Computed values

bixbyite In2O3 exposing an adsorbate-free (111) plane, F atom (in F5W; bonded to W, and to In of the surface; one of 2 alike) of reacted WF6 (split into F5W (on In and O) and F (on In)), surface coverage 0.56 nm⁻²
functional: r2SCAN+rVV10
remark: other products may be lower
d(F–W): 1.95 Å
fluorine–indium bond distance to the surface: 2.30 Å
z coordinate relative to the highest non-hydrogen atom of the slab without adsorbate: 1.0 Å